DFT results

According to transition-state theory on rev-vdW-DF2 on r2SCAN+rVV10 geometries, one CO2 molecule in GeS2 in non-crystalline form (remark: not checked against measurements; a learned potential made the glass; may hold only below about 10^5 Pa; uncertain by an order of magnitude or more; a real film may be far more permeable; in some cells the barrier is only a lower bound for its path) has a log10 of the permeability in mol/(m s Pa) (dilute gas, 25 °C, median over 5 cells) of -22.6.